Computed values

- atomic F adsorbed on Si(111), with one H on each top Si atom, coverage 0.87 per nm²: HSE06-D3//r2SCAN+rVV10 (remark: not checked against measurements; a bond of the surface opens) adsorption energy (negative if bound) -3.13 eV, adsorption energy (against half a free F2 molecule) -2.36 eV
- In(NMe2)3 adsorbed on hydroxylated wurtzite ZnO(10-10), with 3.0 terminal OH, 3.0 bridging OH and 3.0 H2O per nm², non-dissociative adsorption, θ = 0.75 nm⁻²: r2SCAN+rVV10 (remark: not checked against measurements; counts from the monomer, though the vapour can be largely dimers; at best metastable, as a reacted form is lower in r2SCAN+rVV10; a bond of the surface opens) adsorption energy (negative if bound) -1.84 eV
- Rh(acac)(cod) adsorbed on Rh(211), acac: acetylacetonate, cod: 1,5-cyclooctadiene: r2SCAN+rVV10//rev-vdW-DF2 (remark: the same calculation in rev-vdW-DF2 missed its lab check; the slab's lower magnetic state isn't used) adsorption energy (negative if bound) -3.62 eV, formation energy (against Rh(s), CH4(g), H2O(g) and H2(g)) 11.54 eV
- atomic Cl adsorbed on Al/Co-terminated CoAl(110): RPBE//rev-vdW-DF2 (remark: the same calculation in rev-vdW-DF2 missed its lab check) adsorption energy (negative if bound) -3.24 eV, formation energy (against HCl(g) and H2(g)) -1.04 eV